DFT results

hydroxylated m-HfO2 (-111) with 2.3/nm² terminal OH and 2.3/nm² bridging OH, subsequently modified by replacing OH with Cl (3.1/nm²), recoil ejection of HfCl from the surface, kick along the outward normal to the group HfCl as a whole with ligands that it shared with its neighbours, which has 6 Hf-O, 1 Hf-Cl and 1 Cl-Hf bonds to the surface and whose Hf lies 2.51 Å below the highest atom, 1.31 nm² cell at 0 K; r²SCAN; mean Bader charge of the Cl bonded to it (before the kick): -0.71 e; mean Bader charge of the Hf bonded to it (before the kick): 2.61 e; mean Bader charge of the O bonded to it (before the kick): -1.31 e